Computed values

formula & symmetry & system & method & calculated VBM–CBM gap [eV] \\
\hline
CdCuMg$_2$O$_4$ & P4mm & - & r2SCAN & 0.00 \\
CuPt-ordered Ga$_{0.5}$Al$_{0.5}$As & R3m & - & HSE06@PBE & 1.36 \\
Ga$_5$In$_2$P$_2$Sb$_5$ & Cm & - & SCAN & 0.00 \\
GaVS2Se2 & Pm & +2.4% shear strain between [001] and [010] & PBE+D3(BJ) & 0.00 \\
Fe$_3$Ni$_3$Pt$_2$ & P4mm & - & LDA & 0.00 \\
N$_3$Nb$_2$Ta & P-6m2 & ε_[11-20] = +1%, uniaxial & PBEsol & 0.00 \\
S$_2$SeZn$_3$ & Cm & - & SCAN & 2.22 \\
ordered Hf$_{0.5}$Zr$_{0.5}$S$_2$ & P-3m1 & ε_[1-100] = -0.8%, uniaxial & HSE06@PBE & 1.63 \\